SiF₃I(ads) → SiF₃(ads) + I(ads) on Si-terminated IrSi(011) (axes b < a < c) was studied in optB88-vdW//rev-vdW-DF2 (remark: the same calculation in rev-vdW-DF2 missed its lab check), where its activation energy from the adsorbed reactant equals 0.46 eV and its ETS relative to the gas-phase reactant equals -0.05 eV.
the gas-phase dissociative ionization e⁻ + AlMe2(CF3) → AlMe2⁺ + CF3 + 2 e⁻ was studied in PBE0-D3(BJ)//ωB97X-D3(BJ) (remark: not checked against measurements), where its thermochemical threshold at 0 K equals 9.51 eV.
Within r2SCAN with HSE06 band edges, Naᵢ in indium nitride (InN) (using elemental reference phases for the atomic chemical potentials) (remark: an unsure finite-size correction; a lower state may be missing; not checked against measurements) is found to have a midgap formation energy of 0.13 eV and a ground-state defect charge for EF − EV = Eg/2 of 1 e.
O_i in a-InGaZnO₄ (quench rate 270 K/ps) (at a site where it rests at charge 0 as a peroxide ion, with O bonded to Ga at 1.98 Å, Ga at 2.12 Å, and O bonded to In at 2.09 Å, In at 2.22 Å, Fermi level at the conduction band minimum, against ½O2) was studied in HSE06 (relaxed in HSE06) (remark: a learned potential made the glass; not checked against measurements, and a related check on crystals missed; one site in one model), where its defect formation energy E^f[X^q] for q = 0 equals 0.86 eV and its defect formation energy E^f[X^q] for q = -2 equals -1.71 eV.